compound, symmetry, system, theory, average DOS within approximately ±0.4 eV of the Fermi level [states/eV per atom]
LaYAl2, No. 225, "neutral B_i defect, periodic cell with 32 atoms", DFT-r2SCAN, 0.469